Calculated properties

Crystal & Case & Method & Remark & Infrared intensity (per cell, field normal to the surface) [km/mol] \\
\hline
(101) surface of α-cristobalite SiO2 with 4.9 Q³ silanols/nm² & band of the O-C stretch of CH3 bonded to O (the higher in wavenumber of 2 such; one mode per cell) at the reacting site after the step O-Hf(OMe)3* → O-HfH(OMe)2* + H2C=O (earlier: Hf(OMe)4 monomer binds at O-H and loses OMe as MeOH), cell area 1.6 nm² & r²SCAN+rVV10 & not checked against measurements; the product may have lower forms & 1.6 \\